Calculated properties

Within r2SCAN, an H atom (neighbours Zn at 1.74 Å (which has 4 O), Zn at 1.79 Å (4 O), In at 2.30 Å (6 O); nearest O at 2.24 and 2.36 Å) with the most spin in its sphere at interstitial H (charge 0; as H on metal; nearest metals Zn at 1.7 Å, Zn at 1.8 Å, In at 2.3 Å, In at 2.7 Å and Zn at 3.5 Å) in a-InZnO (In:Zn = 1:2) (remark: a learned potential made the glass; this form is never the stable one in HSE06) is found to have an A_iso(¹H) of 767 MHz, a smallest-magnitude principal value of the ¹H hyperfine tensor of 765 MHz, a middle eigenvalue of the ¹H hyperfine matrix (ordered by magnitude) of 768 MHz and a ¹H hyperfine coupling tensor principal component (largest in magnitude) of 769 MHz.
Within HSE06 on r2SCAN geometries, an H atom (neighbours Zn at 1.68 Å (which has 3 O), Zn at 1.74 Å (4 O); nearest O at 2.38 and 2.44 Å) with the most spin in its sphere at an O vacancy holding two H (charge +1; as two H on metals; the missing O was bonded to 2 In and 2 Zn; nearest metals In at 2.0 Å, In at 2.2 Å, Zn at 2.2 Å, Zn at 2.3 Å and Ga at 3.4 Å) in InGaZnO₄ (amorphous, low density, 5.24 g/cm³) (remark: a learned potential made the glass; this form is never the stable one in HSE06) is found to have an A_iso(¹H) of 761 MHz, a smallest-magnitude principal value of the ¹H hyperfine tensor of 759 MHz, a middle eigenvalue of the ¹H hyperfine matrix (ordered by magnitude) of 760 MHz and a ¹H hyperfine coupling tensor principal component (largest in magnitude) of 763 MHz.
An H atom (neighbours Zn at 1.78 Å (which has 4 O), Zn at 1.91 Å (4 O), In at 2.09 Å (5 O), Zn at 2.15 Å (5 O); nearest O at 2.14 and 2.27 Å) with the most spin in its sphere at interstitial H (charge 0; as H on metal; nearest metals Zn at 1.8 Å, Zn at 1.9 Å, In at 2.1 Å, Zn at 2.1 Å and In at 3.2 Å) in amorphous In-Ga-Zn oxide (In:Ga:Zn = 5:1:6) was studied in LAK on r2SCAN geometries (remark: a learned potential made the glass; the structure isn't a minimum in HSE06; this form is never the stable one in HSE06), where its A_iso(¹H) equals 674 MHz, its smallest-magnitude principal value of the ¹H hyperfine tensor equals 670 MHz, its middle eigenvalue of the ¹H hyperfine matrix (ordered by magnitude) equals 674 MHz and its ¹H hyperfine coupling tensor principal component (largest in magnitude) equals 677 MHz.
An H atom (neighbours Ga at 1.58 Å (which has 3 O); nearest O at 2.69 and 2.72 Å) at an O vacancy holding one H (charge 0; as H on metal; the missing O was bonded to 3 In and 1 Ga; nearest metals Ga at 2.2 Å, In at 2.4 Å, In at 2.5 Å, In at 2.6 Å and Zn at 3.1 Å) in amorphous InGaZnO_x (In/Ga/Zn molar ratio 1/2/1) was studied in LAK on r2SCAN geometries (remark: not checked against measurements; a learned potential made the glass; it may ionize in a larger cell; this form is never the stable one in HSE06), where its A_iso(¹H) equals 19.1 MHz, its smallest-magnitude principal value of the ¹H hyperfine tensor equals 16.3 MHz, its middle eigenvalue of the ¹H hyperfine matrix (ordered by magnitude) equals 16.9 MHz and its ¹H hyperfine coupling tensor principal component (largest in magnitude) equals 24.0 MHz.
An H atom (neighbours Zn at 1.69 Å (which has 3 O), Zn at 1.75 Å (4 O); nearest O at 2.53 and 2.77 Å) at an O vacancy holding two H (charge +1; as two H on metals; the missing O was bonded to 1 In and 3 Zn; nearest metals Zn at 1.8 Å, Zn at 2.1 Å, In at 2.1 Å, Zn at 2.6 Å and Zn at 3.5 Å) in amorphous In-Ga-Zn oxide (In:Ga:Zn = 1:1:2) was studied in LAK on r2SCAN geometries (remark: a learned potential made the glass; this form is never the stable one in HSE06), where its A_iso(¹H) equals 350 MHz, its smallest-magnitude principal value of the ¹H hyperfine tensor equals 349 MHz, its middle eigenvalue of the ¹H hyperfine matrix (ordered by magnitude) equals 349 MHz and its ¹H hyperfine coupling tensor principal component (largest in magnitude) equals 354 MHz.
An H atom (neighbours Ga at 1.57 Å (which has 3 O); nearest O at 2.78 and 2.79 Å) at an O vacancy holding one H (charge 0; as H on metal; the missing O was bonded to 1 Ga and 3 Zn; nearest metals Ga at 1.9 Å, Zn at 2.4 Å, Zn at 2.6 Å, Ga at 2.8 Å and Zn at 2.9 Å) in amorphous Ga-Zn oxide (Ga:Zn = 1:1) was studied in r2SCAN (remark: not checked against measurements; a learned potential made the glass; this form is never the stable one in HSE06), where its A_iso(¹H) equals 11.1 MHz, its smallest-magnitude principal value of the ¹H hyperfine tensor equals 8.5 MHz, its middle eigenvalue of the ¹H hyperfine matrix (ordered by magnitude) equals 8.7 MHz and its ¹H hyperfine coupling tensor principal component (largest in magnitude) equals 16.1 MHz.
An H atom (neighbours Zn at 1.71 Å (which has 3 O), Zn at 1.78 Å (4 O), Zn at 2.05 Å (4 O); nearest O at 2.52 and 2.60 Å) at interstitial H (charge 0; as H on metal; nearest metals Zn at 1.7 Å, Zn at 1.8 Å, Zn at 2.1 Å, Zn at 3.5 Å and Ga at 3.5 Å) in amorphous InGaZnO_x (In/Ga/Zn molar ratio 2/1/3) was studied in HSE06 on r2SCAN geometries (remark: a learned potential made the glass; the structure isn't a minimum in HSE06; this form is never the stable one in HSE06), where its A_iso(¹H) equals 565 MHz, its smallest-magnitude principal value of the ¹H hyperfine tensor equals 564 MHz, its middle eigenvalue of the ¹H hyperfine matrix (ordered by magnitude) equals 565 MHz and its ¹H hyperfine coupling tensor principal component (largest in magnitude) equals 566 MHz.
An H atom (neighbours Ga at 1.58 Å (which has 2 O); nearest O at 2.60 and 2.69 Å) at an O vacancy holding one H (charge 0; as H on metal; the missing O was bonded to 3 Ga; nearest metals Ga at 1.8 Å, Ga at 2.1 Å, Ga at 2.3 Å, Ga at 3.2 Å and Ga at 3.3 Å) in a-InGaO (In:Ga = 1:5) was studied in LAK on r2SCAN geometries (remark: not checked against measurements; a learned potential made the glass; it may ionize in a larger cell; this form is never the stable one in HSE06), where its A_iso(¹H) equals 80.8 MHz, its smallest-magnitude principal value of the ¹H hyperfine tensor equals 78.1 MHz, its middle eigenvalue of the ¹H hyperfine matrix (ordered by magnitude) equals 79.3 MHz and its ¹H hyperfine coupling tensor principal component (largest in magnitude) equals 84.8 MHz.